Calculated properties

According to phonons alone in r2SCAN, at 300 K, ScNb2B6 (P6/mmm) has a mean free path of conduction electrons at room temperature with the r2SCAN meta-GGA of 14.3 nm.
At the phonons alone in r2SCAN, at 300 K level, LiIrZnAl (F-43m) shows a mean free path of conduction electrons at room temperature with the r2SCAN meta-GGA of 14.3 nm.
At the phonons alone in r2SCAN, at 300 K level, hexagonal antiperovskite NaBa3N shows a mean free path of conduction electrons at room temperature with the r2SCAN meta-GGA of 8.8 nm.
At the phonons alone in r2SCAN, at 300 K level, LiTaPt2 (I4/mmm) shows a mean free path of conduction electrons at room temperature with the r2SCAN meta-GGA of 24.7 nm.